We ran r2SCAN meta-GGA on a Ga atom (bonded to 4 O; 2.45 Å from the defect) at an O vacancy (charge +2; the missing O was bonded to 2 Ga and 2 Zn; nearest metals Ga at 2.2 Å, Zn at 2.4 Å, Ga at 2.4 Å, Zn at 2.7 Å and Zn at 2.8 Å) in amorphous gallium-zinc oxide (2:1 Ga:Zn) (remark: not checked against measurements; a learned potential made the glass; without the cell's charged background, about 0.2 eV higher per unit of positive charge; with the core hole its sign may differ) and found that its initial-state chemical shift of the Ga 1s binding energy from its mean in the defect-free film is 0.32 eV and its initial-state Ga 1s core-level binding energy shift relative to the same atom in the defect-free structure is 0.60 eV.

We ran DFT (PBEsol) on the complex formed by Li at an interstitial site and a substitutional In impurity (Li<sub>i</sub>–In<sub>Ge</sub>) in Ge (germanium) (at the measured lattice, charge 0, C3v symmetry, local vibrational mode: the highest of 2, mainly a stretch of In-Li) and found that its ω<sub>harm</sub> (64-site cell, 1 k-point) is 379 cm^-1.

We ran transition-state theory on r²SCAN+rVV10 on the reaction S-S + HBr → S-Br + H-S of one molecule with one S-S bond in GeS<sub>2</sub> (amorphous) (at one 2.06 Å bond picked as typical, with the attacked S bonded to 1 S and 1 Ge, and the leaving S to 1 S and 1 Ge at an angle of 94° to the bond) (remark: not checked against measurements; a learned potential made the glass; no tunnelling or back reaction) and found that its log10 of the frequency factor in s⁻¹ at 25 °C, zero-point term included is 11.6, its decadic logarithm of the rate coefficient in s⁻¹ for a molecule in the site neighbouring the bond at 400 °C is -0.3, its log10 of the reaction rate per bond in s⁻¹ at 400 °C, in equilibrium with the gas at 1 bar is -4.4, its log10 of the frequency factor in s⁻¹ at 400 °C, zero-point term included is 11.9, its decadic logarithm of the rate coefficient in s⁻¹ for a molecule in the site neighbouring the bond at 900 °C is 4.9 and its log10 of the reaction rate per bond in s⁻¹ at 900 °C, in equilibrium with the gas at 1 bar is 0.0.

We ran r2SCAN meta-GGA on a Ga atom (with a share of the trapped electrons; neighbours O at 1.89, 1.95 and 1.95 Å; nearest metal Ga at 2.59 Å; 1.56 Å from the defect) at an O vacancy (charge 0; the missing O was bonded to 2 Ga and 1 Zn; nearest metals Ga at 1.5 Å, Ga at 1.6 Å, Zn at 2.2 Å, Zn at 3.6 Å and Zn at 3.6 Å) in amorphous oxide with a metal composition of In:Ga:Zn = 1:4:1 (remark: a learned potential made the glass) and found that its n<sub>s</sub>(defect) − n<sub>s</sub>(no defect) within the same atom's sphere is 0.09.

We ran RPBE//rev-vdW-DF2 on the reaction Al(CH3)2Cl* → Al(CH3)2* + Cl* on Al-terminated RuAl(100) precovered with 2.5 Me-amd per nm² (1.61 nm² cell, Me-amd: N,N'-dimethylacetamidinate) (remark: the saddle has no imaginary mode on a rigid slab; the layer rearranges into a higher form than its reference, and a lower one may exist; the clean surface's cell may differ in width) and found that its E<sub>TS</sub>(covered) − E<sub>TS</sub>(clean), both relative to the gas phase is 1.43 eV.

We ran HSE06 on r²SCAN+rVV10 geometries on ZrO<sub>2</sub> with the monoclinic P21/c structure, C incorporated on 1.56% of anion sites, O-site vacancies (1.56%) providing charge compensation (stress-free, Zr32CO62 cell) (remark: not checked against measurements) and found that its HOMO energy relative to the polar Pca2_1 phase, anion-aligned is -0.05 eV and its CBM relative to the polar Pca21 phase's CBM, anion-aligned is -0.15 eV.

When the complex formed by Zr replacing Hf and La replacing Hf (ZrHf–LaHf) in baddeleyite-type hafnium(IV) oxide (charge +2, spin 3/2, about C1 symmetry, nucleus: O with 1 Zr at 2.05 Å, 1 Hf at 2.22 Å, 1 O at 2.31 Å and 1 La at 2.36 Å, 5.96 Å from the atom with the most spin) is calculated with HSE06 hybrid DFT, the ¹⁷O isotropic hyperfine coupling constant is -21.1 MHz, the uniaxial hyperfine constant b of the oxygen-17 nucleus (A∥ = a + 2b) is -27.1 MHz, the nuclear quadrupole coupling constant of ¹⁷O is -9.12 MHz, the EFG asymmetry parameter η is 0.08, the atomic spin population (Voronoi partitioning) is 0.520 electrons and the N<sub>s</sub>↑ − N<sub>s</sub>↓ in the atom's PAW sphere is 0.011 electrons.

When an In atom (neighbours O at 2.05, 2.12, 2.14, 2.18 and 2.24 Å; nearest metal Zn at 2.93 Å) in amorphous In-Zn oxide (In:Zn = 1:3) (defect-free, quenched sample 6) is calculated with HSE06 ΔSCF on r²SCAN geometries (remark: not checked against measurements; a learned potential made the glass), the E<sub>B</sub>(In 3d) − ⟨E<sub>B</sub>(In 3d, defect-free film)⟩ is -0.03 eV.

We ran r²SCAN-D4/SMD//B3LYP-D4 on the aqueous reaction H3PO4 + Sc(OH)2(NHScF2(H2O))(H2O) → ScF2(OP(O)(OH)2)(H2O) + Sc(OH)2(NH2)(H2O) (undissociated molecules at 1 mol/L in pure water, no explicit solvent) (remark: checked against only a few measurements) and found that its ΔG<sub>rxn</sub> at 25 °C is -93.0 kJ/mol.

When an ordered monolayer of the thiol C2H6S (R-SH → RS* + H*, R = ethyl, H* on a surface anion) on bare (10-10) surface of AlN is calculated with r²SCAN+rVV10 on rev-vdW-DF2 geometries (remark: this kind of calculation missed its lab check), the packing density with the lowest energy per molecule among 2.59, 3.24 and 4.32 is 3.24 molecules/nm².

We ran ωB97X-D3(BJ) on the gas-phase oxidative addition TaHCp2 + CH3OH → TaH2(CH3O)Cp2 (remark: the path may end in a higher isomer of the product) and found that its net atomic charge of Ta in the product from Hirshfeld population analysis is 0.41 e.

We ran RPBE//r²SCAN+rVV10 on a neutral P atom on N's site in GaN(000-1)-(2×2)-Ga_ad, clean surface (1.05 nm² cell) (remark: r2SCAN+rVV10 missed its lab check) and found that its segregation energy E(adatom-bearing top-layer site) − E(atomic layer 5) is -1.65 eV, its segregation energy from the fifth atomic layer to a threefold site in the top atomic layer (negative if favorable) is -1.52 eV and its relative energy of the impurity in the third vs. the fifth atomic layer (negative if the third is more stable) is -1.28 eV.

When a freestanding 0.64 nm thick membrane with (110) surface orientation, made of HfN (hafnium(III) nitride) (space group Fm-3m) (4 atomic layers, in a competing nonmagnetic state) is calculated with RPBE on rescaled r²SCAN geometries (remark: not checked against measurements; functionals differ widely on its moments; another spin state competes), the ballistic conductance per unit area along [1-10] at 300 K is 0.727 ×10¹⁵ S/m² and the ballistic conductance per unit area along [001] at 300 K is 0.504 ×10¹⁵ S/m².

We ran r2SCAN meta-GGA on an In atom (bonded to 5 O at 2.07 to 2.33 Å) in amorphous indium-gallium oxide (2:1 In:Ga) (defect-free, quenched sample 8) (remark: such values missed their lab check, which had only other elements; a learned potential made the glass) and found that its ¹¹⁵In NMR quadrupolar coupling parameter C_Q is 378 MHz and its EFG asymmetry parameter η is 0.78.

We ran r²SCAN on HSE06 geometries on the complex formed by O replacing C and Al replacing Si (OC–AlSi) in 4H-carborundum (space group P6<sub>3</sub>mc) (4H polytype, charge 0, spin 1/2, on the hexagonal site of C and the quasi-cubic site of Si, about C1 symmetry, nucleus: Si with 4 C at 1.87 to 1.89 Å, 2.9 Å from the atom with the most spin, the 3rd highest in isotropic coupling's size of 3 such) (remark: the isotropic part lacks core polarization) and found that its isotropic hyperfine constant a(²⁹Si) is -30.7 MHz and its axial spin-dipolar term b of the ²⁹Si A-tensor (A∥ = a<sub>iso</sub> + 2b) is -2.42 MHz.

We ran r2SCAN meta-GGA on the (100) surface of BeTe (space group F-43m) (19.8 Å slab, relaxed in the 1×1 cell, cut between atomic planes 1.42 Å apart, with Be outermost on one side and Te on the other, on the side cut with Te outermost, for the Be atom 1.37 Å below the outermost atom) (remark: the clean faces are a reconstruction, which may need heat to form; may depend on the slab's thickness) and found that its z − z<sub>bulk</sub> (z along the outward surface normal) is 0.02 Å, its in-plane shift Δr<sub>∥</sub> from the bulk lattice site is 0.00 Å, its Bader effective charge Q is 1.52 e and its d<sub>min</sub>(Be-Te) is 2.424 Å.

When the aqueous cleavage of the Ga-Sb bond of Ga(OH)2(H2O)-SbH2 (a cluster model of GaSb) by HBr (3 further explicit waters, etchant at 1 mol/L, its parts already together, a path on which the metal first binds the new group) is calculated with r²SCAN-D4/SMD//B3LYP-D4 (remark: this method missed its lab check; the change with temperature is unreliable; the metal has fewer neighbors than in many solids, so may react far more easily than its film; the metal may hold too few waters; ωB97M-V's barriers on metals are below measured ones), the common logarithm of the transition-state theory (TST) rate per bond per second with 1 molar pre-associated etchant at 80 °C is -1.6.

We ran harmonic transition-state theory on r²SCAN+rVV10//rev-vdW-DF2 on scission of surface-bound SiHCH<sub>2</sub>CHCH<sub>2</sub> into surface-bound CH<sub>2</sub>CHCH<sub>2</sub> and SiH on the Co/Si termination of CoSi<sub>2</sub>(110) (remark: the same calculation in rev-vdW-DF2 missed its lab check on barriers; the surface itself rearranges) and found that its log10(k<sub>f</sub>/s⁻¹) at 200 °C is 2.6, its log10(k<sub>f</sub>/s⁻¹) at 300 °C is 4.7 and its log10(k<sub>f</sub>/s⁻¹) at 400 °C is 6.3.

We ran r²SCAN+rVV10 on Si-Ce co-doped m-ZrO<sub>2</sub> (P21/c), 3.12 cat% Si and 3.12 cat% Ce (stress-free, one quasi-random Zr30SiCeO64 cell) and found that its CN_eff(Si) is 4.0, its d<sub>mean</sub>(Si), bond length is 1.670 Å, its CN_eff(Zr) is 6.6, its d<sub>mean</sub>(Zr), bond length is 2.138 Å, its CN_eff(Ce) is 6.5 and its d<sub>mean</sub>(Ce), bond length is 2.245 Å.

We ran r2SCAN meta-GGA on a Zn atom (bonded to 4 O; 3.89 Å from the defect) at an O vacancy (charge +2; the missing O was bonded to 2 Ga and 2 Zn; nearest metals Ga at 2.1 Å, Zn at 2.2 Å, Zn at 2.4 Å, Ga at 2.4 Å and Zn at 3.2 Å) in amorphous oxide with a metal composition of In:Ga:Zn = 2:1:3 (remark: not checked against measurements; a learned potential made the glass; without the cell's charged background, about 0.2 eV higher per unit of positive charge; with the core hole its sign may differ) and found that its initial-state chemical shift of the Zn 1s binding energy from its mean in the defect-free film is -0.17 eV and its initial-state Zn 1s core-level binding energy shift relative to the same atom in the defect-free structure is 0.19 eV.

When the complex formed by a substitutional Te impurity and a substitutional Pt impurity (TeSi–PtSi) in Si (elemental silicon) (charge +1, spin 1/2, about Cs symmetry, nucleus: Pt with 3 Si at 2.32 to 2.33 Å and 1 Te at 2.59 Å, part of the defect and with the most spin) is calculated with PBEsol on HSE06 geometries (remark: transition-metal guests' couplings missed their lab check; the orbital term is left out, and may be large), the axial hyperfine parameter b for platinum-195 (defined by A∥ = a + 2b) is 198 MHz.

When the band of the symmetric Ru-O stretch of O bonded to Al and three Ru (one mode per cell) at the reacting site after the step AlMe3 → AlMe2* + Me* on Ru(0001), with a quarter layer of O in hcp hollows (2×2) (1.0 nm² cell) is calculated with rev-vdW-DF2 (remark: the product may have lower forms), the mean internuclear distance r of the bonds taking part in the stretch is 2.123 Å.

We ran ωB97X-D3(BJ) on gaseous Cr(CO)5(N2) (name: pentacarbonyl(dinitrogen)chromium) and found that its net atomic charge of chromium in the Hirshfeld scheme is 0.20 e, its lowest net charge of one carbonyl ligand from Hirshfeld population analysis is -0.08 e, its highest q<sub>Hirshfeld</sub> among the carbonyl ligands is -0.04 e and its summed Hirshfeld atomic charges of the N₂ ligand is 0.03 e.

When the complex formed by Mn replacing Ga and F replacing N (MnGa–FN) in GaN (gallium mononitride) (net spin 4 μB at charge +2 and 5 μB at charge +1) is calculated with HSE06 + one-dimensional multiphonon theory (remark: from an extrapolated curve; other routes probably dominate; such values missed their lab check badly, and real capture can be far faster), the direct MPE electron capture cross section at 300 K (initial charge +2) is 9e-22 cm², the direct MPE electron capture cross section at 150 K (initial charge +2) is 1.7e-22 cm², the direct MPE electron capture cross section at 450 K (initial charge +2) is 8e-21 cm², the C<sub>n</sub> (300 K, direct multiphonon capture, defect charge q = +2 before capture) is 2.4e-14 cm³/s and the apparent activation energy for thermally activated electron capture, from σ<sub>n</sub>(T) near 300 K, capture at charge +2 is 0.11 eV.